{"compound": "decomposition of *RhH(PF3)4 to *RhH(PF3)3 and *PF3 on CO-modified Rh(111) (CO coverage 5.7 nm⁻²)", "system": "1.57 nm² cell", "method": "harmonic transition-state theory on r²SCAN+rVV10//rev-vdW-DF2", "remark": "the same calculation in rev-vdW-DF2 missed its lab check on clean surfaces' barriers; any barrier to entering the layer is left out; the slab's lower magnetic state isn't used; may be too fast, as any rise to the separated fragments isn't counted", "decadic logarithm of the reactive sticking coefficient at 300 °C in the absence of blocking by the layer": 0.0}
{"compound": "acid hydrolysis of the Si–O bond in Si(OH)3-OTi(OH)3 (titanium silicate cluster model) with H3O⁺ in aqueous solution", "system": "3 further explicit waters, etchant at 1 mol/L, associative path", "method": "ωB97M-V/C-PCM//B3LYP-D4", "remark": "this method missed its lab check; includes the metal's uptake of water; the metal may hold too few waters; forms with a further bridge, which can be much lower, were left out", "relative Gibbs energy of the pre-reactive complex (25 °C, separated reactants as zero) [kJ mol⁻¹]": -14.8, "ΔG_TS1 referenced to the separate reactants (Si–O bond making and H transfer, T = 25 °C) [kJ mol⁻¹]": 37.8, "G(adduct intermediate) − G(separated reactants) at 25 °C [kJ mol⁻¹]": 34.9, "ΔG of TS2 vs. separated reactants (Si–O cleavage, 25 °C) [kJ mol⁻¹]": 35.8, "ΔGPC relative to isolated reactants (T = 25 °C) [kJ mol⁻¹]": 7.2}
{"compound": "zinc blende gallium monoarsenide", "system": "arsenic monovacancy paired with a substitutional boron impurity at the gallium site, charge +1, Cs symmetry, local vibrational mode: the 3rd highest of 3", "method": "HSE06 at r²SCAN's lattice", "harmonic frequency calculated in the 64-atom host supercell with one k-point [cm^-1]": 368}
{"compound": "Ge(001)-(2×1)-H surface", "system": "reaction SnCl2(g) + H* → SnHCl2* (insertion in a surface bond) at a surface Ge atom, 2.56 nm² cell", "method": "r²SCAN+rVV10", "Sn-Ge bond length of the newly formed bond in the product [angstrom]": 2.60, "Sn-H bond length of the newly formed bond in the product [angstrom]": 1.71}
{"compound": "gaseous GaMe2(OiPr)", "system": "name: isopropoxodimethylgallium", "method": "binary-encounter-Bethe (BEB) theory on G0W0 levels//ωB97X-D3(BJ)", "remark": "this method missed its lab check", "maximum total electron-impact ionization cross section [Å²]": 20.2}
{"compound": "diffusion of the pair of substitutional Cu and a vacancy on Si sites along the (110) twin boundary in MnP-type NiSi", "method": "PBEsol", "remark": "not checked against measurements; a path might leave an antisite behind", "Em along [001] [eV]": 1.52, "Em along [1-10] [eV]": 1.52, "migration barrier along the easiest direction, referenced to bulk [eV]": 0.38, "migration barrier in the easiest direction minus the bulk's, plus the segregation energy [eV]": -1.04}
{"compound": "TS3 structure on the Y–O cleavage pathway of Y(OH)2(H2O)-OY(OH)2(H2O) (a molecular model of Y2O3) reacting with H3PO4 in water", "system": "3 further explicit waters, etchant at 1 mol/L, a path on which the metal first binds the new group; at this point: Y-O breaks", "method": "B3LYP-D4/C-PCM", "Y–O_LG distance (LG: leaving group) [angstrom]": 2.970, "imaginary frequency magnitude [cm^-1]": 46}
{"compound": "GaSb (F-43m) with N on 3.12% of the Sb sites (5.5×10²⁰ cm⁻³)", "system": "periodic array of neutral dopants, at the undoped r2SCAN+rVV10 lattice, no spin-orbit coupling", "method": "TASK on r²SCAN geometries", "remark": "not checked against measurements; the conduction band edge is ill-defined", "doping-induced energy shift of the bottom level of the split CB edge manifold [eV]": -0.905, "Bloch spectral weight of the lowest-lying level of the split CB edge [%]": 40, "energy shift on doping of the second-lowest component of the split conduction band minimum [eV]": 0.191, "spectral weight of the second-lowest level of the split conduction band edge [%]": 44, "energy shift due to doping of the third-lowest-lying level of the split conduction band bottom [eV]": 1.276, "spectral weight of level 3 (third-lowest in energy) of the split conduction band edge [%]": 8}
{"compound": "single Cr atom adsorbed at a close-packed step of Au(100)", "method": "transition-state theory on r²SCAN+rVV10", "remark": "this method missed its lab check on barriers", "Γ_hop per path for step descent at 25 °C [s⁻¹]": 0.0030, "Γ_hop per path for step descent at 100 °C [s⁻¹]": 3.3, "Γ_hop per path for step descent at 250 °C [s⁻¹]": 9900, "Γ_hop per path for step descent at 400 °C [s⁻¹]": 830000}
{"compound": "formation of [B(H3SiO4)2(OH)] and H2O from [B(H3SiO4)(OH)2] and H4SiO4 in aqueous solution", "system": "ligand, in any protonation state: silicate", "method": "r²SCAN-D4/SMD//B3LYP-D4 with 12 explicit outer waters", "remark": "not checked against measurements, and ωB97M-V/SMD's mean absolute error on binding constants is 2.5 log units", "log10 equilibrium constant (25 °C)": -2.9}
{"compound": "rhombohedral YOF", "space_group": "R-3m", "system": "interstitial C", "method": "HSE06", "remark": "a lower state may be missing; the host's gap may be too narrow; this method missed its lab check", "E(2−/4−) - E_VBM [eV]": 5.79, "E_CBM - E(2−/4−) [eV]": 0.84}
{"compound": "diffusion of the interstitial F along the (114)[1-10] symmetric tilt grain boundary in C11b WSi2", "method": "r²SCAN", "remark": "not checked against measurements; some host atoms leave their sites in the lowest form", "Em along [1-10] [eV]": 1.79, "Em along [22-1] [eV]": 1.80, "migration barrier along the easiest direction, referenced to bulk [eV]": 1.47, "migration barrier in the easiest direction minus the bulk's, plus the segregation energy [eV]": -2.01}